First-principles data

oxygen on Rh(111) at -2% strain, after 4.7 L of O2 at 450 K / kinetic Monte Carlo on BEEF-vdW (VASP, hop ceiling: 3) / O adatom coverage 0.34 ML
oxygen adlayer formed by exposing W(110) to 30 langmuirs of O$_2$ at 200 K / kinetic Monte Carlo on the mean of r2SCAN and BEEF-vdW / O adatom coverage 0.97 ML
oxygen adlayer formed by exposing V(110) to 1000 langmuirs of O$_2$ at 250 K / kinetic Monte Carlo on PET-MAD (a learned potential) / O adatom coverage 0.93 ML
oxygen on Ir(111), after 1 L of O2 at 450 K / kinetic Monte Carlo on BEEF-vdW (VASP) / O adatom coverage 0.18 ML